Simulation summary

r2SCAN+rVV10 predicts that a vacancy of Te beside a vacancy of Te across the layer in free-standing monolayer 2H-MoTe2 has a q at EF = E_VBM + Eg/2 of 0.00 e.
r2SCAN+rVV10 gives Nb on Mo's site in free-standing monolayer 2H-MoS2 a q at EF = E_VBM + Eg/2 of -1 e.